Cu (space group Fm-3m), Al on Cu's site / DFT (r2SCAN) / point-defect relaxation volume from a 216-site supercell calculation 2.6 Å^3 / distance from the point-defect atom to the closest copper atom 2.55 Å / Bader charge of the Al defect atom 1.75 e
w-Al0.75Sc0.25N with 4.17% As on the anion sublattice, fully relaxed, single Al36Sc12N46As2 SQS / hybrid DFT (HSE06) (remark: this method missed its lab check) / calculated bandgap energy (counting any defect levels) 3.6 eV
interstitial H in amorphous In-Ga-Zn oxide (In:Ga:Zn = 3:1:1), 168-atom sample no. 4, Fermi level at the conduction band minimum, against ½H2 / HSE06 (relaxed in HSE06) (remark: a learned potential made the glass; the activation energy is too high, to judge by measurements) / E_f + Em (lowest formation energy, long-range migration barrier), q = +1 -0.06 eV
methylated a-SiO2 (SiOCH model) with 2.8 Si-CH3 and 1.4 OH per nm², reaction O-H* + Ru(PhEt)(Et-chd) → O-Ru(PhEt)(Et-chd·H)* (Ru(PhEt)(Et-chd) = (1-ethyl-1,4-cyclohexadiene)(ethylbenzene)ruthenium), cell footprint 1.45 nm², gas pressure set to 10 Pa / transition-state theory on rev-vdW-DF2//r2SCAN+rVV10 (remark: this method missed its lab check on sticking probabilities; a lower path may exist; one patch of a glass that a learned potential made; the product can fall back, so it assumes a further step that takes 1 s; the slab may have a lower form; with estimated vibrations) / log10 of the site-normalised net rate (s⁻¹) at 150 °C, parallel reactions not considered -12.3 / log10 of the site-normalised net rate (s⁻¹) at 250 °C, parallel reactions not considered -13.1 / log10 of the site-normalised net rate (s⁻¹) at 350 °C, parallel reactions not considered -13.5 / log10 of the site-normalised net rate (s⁻¹) at 450 °C, parallel reactions not considered -13.9
Rh (space group Fm-3m), in uniaxial strain normal to (111), lateral lattice held / DFT (r2SCAN) (remark: run without spin, though a magnetic state lies lower at the highest stress) / deformation energy ΔE at 1.2% strain in tension 3.2 meV/atom / deformation energy ΔE at 3% strain in tension 19.1 meV/atom / deformation energy ΔE at 6% strain in tension 70.1 meV/atom / deformation energy ΔE at 9% strain in tension 144.0 meV/atom
ZnInGaO4 (space group R3m), Cr on Ga's site, with the pure elements as reservoirs / rev-vdW-DF2 with HSE06 band edges (remark: not checked against measurements) / formation energy (EF = Eg/2) -0.20 eV / most stable charge state with the Fermi level at midgap 1 e
(552) boundary between β-Sn grains tilted symmetrically about [1-10] / DFT (r2SCAN) (remark: r2SCAN puts another bulk phase lower; may depend on the cell's size; the boundary is a wide layer) / r_void,max (void center to nearest nucleus) 2.91 Å
a free-standing (011) film of 8 cation layers cut from polar orthorhombic (Pca21) Hf0.5Zr0.5O2, polar axis c, Hf and Zr in alternate planes, at +3% biaxial strain, with 1 × (OH⁻ added on the positive face and H⁺ added on the negative face) per 40 Å² cell / r2SCAN+rVV10 (remark: not checked against measurements) / mean QTAIM charge of the cations in cation plane 1 from the surface at the positive end of the polarization 2.62 e / mean QTAIM charge of the cations in cation plane 2 from the surface at the positive end of the polarization 2.65 e / mean QTAIM charge of the cations in cation plane 3 from the surface at the positive end of the polarization 2.66 e / mean QTAIM charge of the cations in cation plane 4 from the surface at the positive end of the polarization 2.67 e / mean QTAIM charge of the cations in cation plane 5 from the surface at the positive end of the polarization 2.67 e / mean QTAIM charge of the cations in cation plane 6 from the surface at the positive end of the polarization 2.66 e
Cu in place of one Si atom 3.1 Å below the Ni-terminated δ-Ni2Si(100) surface, axes b < a < c / rev-vdW-DF2 / Cu z-coordinate relative to the top atoms of the clean slab (positive towards vacuum) -3.09 Å / Δr(Cu) relative to the lattice site 0.04 Å / Cu–Ni NN distance 2.35 Å / Bader charge on Cu -0.01 e / maximal displacement magnitude among host atoms 0.14 Å
Ge(110) surface with its remaining dangling bonds terminated by H, reaction H2S(g) → SH* + H* (dissociative adsorption) at two bonded surface atoms (bare Ge and bare Ge), slab model with a 1.36 nm² lateral cell / HSE06-D3(BJ)//r2SCAN+rVV10 with a CCSD(T) cluster correction (remark: not checked against measurements) / adsorption energy before reaction (negative if bound) -0.71 eV / reaction energy ΔE, separated reactants → product -1.91 eV
gaseous MnCl(CO), name: carbonylchloromanganese / ωB97X-D3(BJ) / Hirshfeld atomic charge of Mn 0.41 e / Hirshfeld atomic charge of Cl -0.32 e / total Hirshfeld charge of the carbon monoxide ligand -0.09 e / Hirshfeld Nα − Nβ for the Mn atom 4.20 / Hirshfeld Nα − Nβ for the Cl atom 0.08 / Hirshfeld spin population of the CO ligand -0.28
reaction C2H2* → 2 CH* on Si-terminated tetragonal MoSi2(112) precovered with 7.3 Si per nm², slab area 1.24 × 10⁻¹⁴ cm² per cell / harmonic transition-state theory on r2SCAN+rVV10//rev-vdW-DF2 (remark: the same calculation in rev-vdW-DF2 missed its lab check on clean surfaces' barriers; the barrier may be too high, as the path starts above the reactants' lowest state; the surface itself rearranges; counts from the reactant's rearranged layer; the top may be too high, as its layer is in a higher form than the reactant's; the search may have missed a lower arrangement of the layer) / log10 of the reverse rate constant in s⁻¹ at 300 °C, per site at unit coverages -1.9 / log10 of the reactive sticking coefficient at 300 °C 0.0
wurtzite AlN containing 8.33 at.% lanthanum relative to total cations, (0001) layer biaxially strained by +1%, one quasi-random Al44La4N48 structure, one polar domain / DFT (PBEsol) (remark: the same calculation in r2SCAN+rVV10 missed its lab check) / out-of-plane d33,f of a substrate-clamped film 6.31 pm/V
H/Ru(0001) (1 ML, fcc hollow), I atom (bonded to 3 Ru of the surface) of reacted SiI4 (split into I3Si (on Ru) and I (on Ru)), surface coverage 0.99 nm⁻² / PBEsol ΔSCF on r2SCAN+rVV10 geometries (remark: not checked against measurements; other products may be lower) / BE(I 3d5/2) + Φ(adsorbate-free surface) − BE(I 3d5/2, I bonded to Si in SiI4 gas) -1.87 eV
Si27C18O45H54 model of organosilicate glass (SiCOH) with a methyl-to-silicon ratio of 2:3, reaction Si-O + H2S → Si-SH + H-O of one molecule with one Si-O bond, at a typical Si–O–Si linkage of 148°, breaking bond 1.63 Å, target Si bonded to 3 O and 1 C, leaving O to 2 Si / transition-state theory on r2SCAN+rVV10 (remark: not checked against measurements; the glass is a bond-switching model; rough, as the saddle's unstable mode wasn't resolved; no tunnelling or back reaction) / common logarithm of the preexponential factor A in s⁻¹ (T = 900 °C, zero-point contribution included) 11.4
amorphous In-Ga mixed oxide with a molar In-to-Ga ratio of 3:1, In atom (neighbours O at 2.05, 2.12, 2.13, 2.14 and 2.20 Å; nearest metal In at 3.12 Å; 2.82 Å from the defect) at an O vacancy (charge +1; the missing O was bonded to 3 In; nearest metals In at 2.1 Å, In at 2.3 Å, In at 2.4 Å, In at 2.8 Å and Ga at 3.7 Å) / HSE06 on r2SCAN geometries (remark: a learned potential made the glass; it may ionize in a larger cell; this form is never the stable one in HSE06) / s-orbital spin population in the atom's PAW sphere 0.006 electrons / np↑ − np↓ within the atomic PAW sphere 0.001 electrons / atomic d spin population ρd within the PAW radius 0.000 electrons